Computed values

Calculations on 2H-NbS2 with r2SCAN+rVV10 yield a maximum local magnetic moment of 0.44 μ_B and a magnitude of the spin polarisation P at the Fermi energy of 71 %.
Calculations on Mg2NiCo2O5 (I4/mmm, no. 139) with r2SCAN+U yield a ρ of 5.39 g cm⁻³ and a ΔE vs. competing phases of 0 meV per atom.
Calculations on Cr3SeCl7 (P3m1, no. 156) with r2SCAN+rVV10 yield an average volume per atom of 22 Å³/atom.
Calculations on ThAuAs2 (I4/mmm, no. 139) with r2SCAN yield an average volume per atom of 22 Å³/atom.